Simulation summary

At the harmonic transition-state theory on RPBE//rev-vdW-DF2 level, the reaction H2* → 2 H* on Ru(0001) (remark: it probably has a faster way to split) shows a log₁₀(k_−1/s⁻¹), reverse step, per site with θ = 1 for each reacting adsorbate, T = 300 °C of 8.0 and a log10 of the reactive sticking coefficient at 300 °C of 0.0.

According to optB88-vdW//rev-vdW-DF2, Al(CH₃)Cl₂* → Al(CH₃)Cl* + Cl* on Mo(321) (remark: this method puts whole depositions too far uphill) has a reaction energy at infinite separation of the adsorbed species of -0.53 eV.

According to HSE06 ΔSCF on r2SCAN+rVV10 geometries, a C atom (bonded to 2 H, C and Al; C-C 1.54 Å, C-Al 2.00 Å; one of 2 alike) of intact adsorbed Al(iBu)3 on low-cristobalite SiO₂ (101) facet terminated by single silanols at 4.9/nm² (coverage 0.61 × 10¹⁴ cm⁻²) (remark: not checked against measurements) has a core-level C 1s binding-energy shift (relative to C bonded to 2 H, C and Al in gaseous Al(iBu)3) of -0.63 eV.

At the HSE06 ΔSCF on r2SCAN geometries level, a Ga atom (neighbours O at 1.85, 1.87 and 1.89 Å; H at 1.63 Å; nearest metal Ga at 2.81 Å; 1.63 Å from the defect) at an O vacancy holding one H (charge +1; as H on metal; the missing O was bonded to 1 Ga and 2 Zn; nearest metals Ga at 1.8 Å, Zn at 2.1 Å, Zn at 2.8 Å, In at 3.1 Å and Ga at 3.7 Å) in reduced-density amorphous InGaZnO₄ (ρ = 4.75 g cm⁻³) (remark: not checked against measurements; a learned potential made the glass; without the cell's charged background, about 0.2 eV higher per unit of positive charge) shows a gallium 2p core-level binding energy minus its mean value in the film without defects of 1.01 eV.